DFT results

(100) SrZnRhSn2 surface (P4/nmm), 9.1 Å film
functional: OFR2
remark: doubtful: it includes the strain energy of another functional's geometry
surface energy: 0.93 J m⁻²

(100) HfCoSi surface (I4/mmm), 5.5 Å film
functional: r2SCAN
surface energy: 2.63 J m⁻²